VO2 (space group Pmn21, No. 31) | r²SCAN+U fit to orders, Monte Carlo | Curie point from a fit to magnetic orderings: 114 K
Cr2BaTe4 (space group P21/m, No. 11) | r²SCAN fit to orders, Monte Carlo | Curie point from a fit to magnetic orderings: 168 K
Mn2NiLiF7 (space group P-1, No. 2), transition: Curie | r²SCAN+U fit to orders, Monte Carlo | Curie point from a fit to magnetic orderings: 41 K
WVCr2O8 (space group Imm2, No. 44) | r²SCAN+U fit to orders, Monte Carlo | Curie point from a fit to magnetic orderings: 133 K
Fe2LiF6 (space group P3, No. 143), transition: Curie | r²SCAN+U fit to orders, Monte Carlo | Curie point from a fit to magnetic orderings: 66 K
V4LiO8 (space group P1, No. 1), transition: Curie | r²SCAN+U fit to orders, Monte Carlo | Curie point from a fit to magnetic orderings: 259 K
V2RuO6 (space group P42/mnm, No. 136), transition: Curie | r²SCAN+U fit to orders, Monte Carlo | Curie point from a fit to magnetic orderings: 105 K
MnO (space group P-43m, No. 215), transition: Curie | r²SCAN+U fit to orders, Monte Carlo | Curie point from a fit to magnetic orderings: 849 K
MnZn2PI3 (space group Pmm2, No. 25), transition: Curie | r²SCAN fit to orders, Monte Carlo | Curie point from a fit to magnetic orderings: 401 K
pyrochlore V2Lu2O7 | r²SCAN+U+rVV10 fit to orders, Monte Carlo | Curie point from a fit to magnetic orderings: 60 K [lab value: Curie temperature 72.5 K (pyrochlore)]
monoclinic double perovskite MnNiLu2O6 | r²SCAN+U fit to orders, Monte Carlo | Curie point from a fit to magnetic orderings: 87 K [lab value: Curie temperature 45 K]
Ti3Mn4Li9O16 (space group R3, No. 146), transition: Curie | r²SCAN fit to orders, Monte Carlo | Curie point from a fit to magnetic orderings: 406 K
MoVCrO6 (space group Pmn21, No. 31), transition: Curie | r²SCAN+U fit to orders, Monte Carlo | Curie point from a fit to magnetic orderings: 204 K
inverse spinel Fe2NiO4 (space group Imma, No. 74), transition: Curie | r²SCAN+U fit to orders, Monte Carlo | Curie point from a fit to magnetic orderings: 715 K [lab value: Fe2NiO4 (spinel, Fd-3m): Curie temperature 860 K (magnetic measurements)]
Fe4Na3O8 (space group P1, No. 1), transition: Curie | r²SCAN fit to orders, Monte Carlo | Curie point from a fit to magnetic orderings: 992 K
CrMnRbSe2 (space group I-4m2, No. 119), transition: Curie | r²SCAN fit to orders, Monte Carlo | Curie point from a fit to magnetic orderings: 560 K
ilmenite-type NiMnO3 (space group R-3) | r²SCAN+U fit to orders, Monte Carlo | Curie point from a fit to magnetic orderings: 242 K [lab value: Curie temperature 164 °C (ilmenite)]
MnNiAc2O6 (space group R-3, No. 148), transition: Curie | r²SCAN+U fit to orders, Monte Carlo | Curie point from a fit to magnetic orderings: 331 K
Cr5NaSe8 (space group C2/m, No. 12) | r²SCAN fit to orders, Monte Carlo | Curie point from a fit to magnetic orderings: 282 K
PtCoF6 (space group R-3, No. 148) | r²SCAN+U fit to orders, Monte Carlo | Curie point from a fit to magnetic orderings: 9 K
VCrO3F (space group P21, No. 4) | r²SCAN+U fit to orders, Monte Carlo | Curie point from a fit to magnetic orderings: 196 K
MnVF6 (space group R-3), transition: Curie | r²SCAN fit to orders, Monte Carlo | Curie point from a fit to magnetic orderings: 130 K
TiLuO3 perovskite | r²SCAN fit to orders, Monte Carlo | Curie point from a fit to magnetic orderings: 143 K
CrPdKF6 (space group F-43m, No. 216) | r²SCAN+U fit to orders, Monte Carlo | Curie point from a fit to magnetic orderings: 159 K
Ni4CsF12 (space group R3, No. 146), transition: Curie | r²SCAN+U fit to orders, Monte Carlo | Curie point from a fit to magnetic orderings: 163 K
Fe8Mn3MgO16 (space group P-4m2, No. 115), transition: Curie | r²SCAN+U fit to orders, Monte Carlo | Curie point from a fit to magnetic orderings: 474 K [lab value: Mn0.75Mg0.25Fe2O4 (alloy, Fd-3m): Curie temperature 623 K (polycrystal)]
Cr2LiO4 (space group Pmc21, No. 26) | r²SCAN+U fit to orders, Monte Carlo | Curie point from a fit to magnetic orderings: 332 K
VClF2 (space group Cc, No. 9), transition: Curie | r²SCAN+U fit to orders, Monte Carlo | Curie point from a fit to magnetic orderings: 51 K
spinel Cr2CdS4, transition: Curie | r²SCAN+rVV10 fit to orders, Monte Carlo | Curie point from a fit to magnetic orderings: 123 K [lab value: Curie temperature 84 K]
VOF (space group P41212, No. 92), transition: Curie | r²SCAN fit to orders, Monte Carlo | Curie point from a fit to magnetic orderings: 207 K
Al2Fe3CoO8 (space group C2221, No. 20), transition: Curie | r²SCAN+U fit to orders, Monte Carlo | Curie point from a fit to magnetic orderings: 158 K
Cr2CaSe4 (space group Fd-3m, No. 227) | r²SCAN fit to orders, Monte Carlo | Curie point from a fit to magnetic orderings: 222 K